DFT results

Formula & Space group & Theory & Result \\
\hline
PbHg$_{4}$Te$_{5}$ & Imm2 & r2SCAN+rVV10 & harmonic mean of the directional hole effective masses 1.327 m₀ \\
Ba$_{2}$PdO$_{4}$ & Cmmm & PBEsol+DMFT & calculated band-gap energy 0.85 eV \\